Simulation summary

The reaction O-H* + Ru(PhEt)(Et-chd) → O-Ru(Et-chd)(PhEt·H)* (Ru(PhEt)(Et-chd) = (1-ethyl-1,4-cyclohexadiene)(ethylbenzene)ruthenium) on amorphous MoO3 surface bearing 4.1 OH groups per square nanometer, a model of the native oxide on Mo metal (1.46 nm² cell) was studied in r2SCAN+rVV10 (remark: one patch of a glass that a learned potential made), where its d(H–C) of the new bond in the product equals 1.10 Å and its d(Ru–O) of the new bond in the product equals 1.99 Å.